Simulation summary

Cs2TeCl4Br2 [#139] / v2-sregTM / m_h* (harmonic average over directions): 1.730 mₑ
SnPbGeBr6 [#149] / vdW-DF2 / m_h* (harmonic average over directions): 0.925 mₑ / mixing enthalpy with respect to P-31m Pb2GeBr6 and P-31m Sn2GeBr6: 0.131 meV/atom
Sc2Sb2Se3S3 [#6] / LDA / m_h* (harmonic average over directions): 0.422 mₑ
BaPb2SrO4 [#65] / r2SCAN (remark: doubtful) / m_h* (harmonic average over directions): 0.180 mₑ
CsMgZn3As3 [Pmm2] / mBJ / m_h* (harmonic average over directions): 0.393 mₑ
Ag3PS3 [#161] / PBEsol / m_h* (harmonic average over directions): 0.520 mₑ / max. Γ phonon freq. (computed cell): 423.3 cm-1
Pb2SrCaTe4 [#10] / PBEsol / m_h* (harmonic average over directions): 0.283 mₑ / arithmetic mean of the Voigt and Reuss shear moduli: 22.94 GPa / isotropic Young's modulus in the Voigt–Reuss–Hill (VRH) scheme: 58.03 GPa / max. Γ phonon freq. (computed cell): 160.8 cm-1 / polycrystalline Poisson's ratio ν (Hill average): 0.265 / longitudinal acoustic velocity (polycrystalline average): 3.329 km/s
Ga5SbAs2Se3 [Pmm2] / HISS / m_h* (harmonic average over directions): 0.225 mₑ / arithmetic mean of the Voigt and Reuss shear moduli: 30.19 GPa / isotropic Young's modulus in the Voigt–Reuss–Hill (VRH) scheme: 75.67 GPa / max. Γ phonon freq. (computed cell): 291.3 cm-1 / polycrystalline Poisson's ratio ν (Hill average): 0.253 / longitudinal acoustic velocity (polycrystalline average): 4.188 km/s
Cu4ZnCdGe2S2Se6 [#8] / r2SCAN (remark: doubtful: the gap is so narrow that the bands may be inverted) / m_h* (harmonic average over directions): 0.177 mₑ
VSe2H [#160] / r2SCAN / m_h* (harmonic average over directions): 1.954 mₑ
MgAg2GeO4 [#82] / PBEsol (remark: doubtful: the gap is so narrow that the bands may be inverted) / m_h* (harmonic average over directions): 2.543 mₑ
GaAl2P3 [Cc] / r2SCAN+D3(BJ) / m_h* (harmonic average over directions): 0.320 mₑ
CdAlCl4 [#2], freestanding sheet, 2-layer slab / LDA (remark: doubtful) / m_h* (harmonic average over directions): 4.592 mₑ
CsTiTe2 [#15] / BEEF-vdW (remark: doubtful) / m_h* (harmonic average over directions): 3.995 mₑ
NaCu3ZrTe2S2 [#35] / WC / m_h* (harmonic average over directions): 0.506 mₑ
ZrTeSe4 [#10] / r2SCAN+D3(BJ) (remark: doubtful) / m_h* (harmonic average over directions): 0.159 mₑ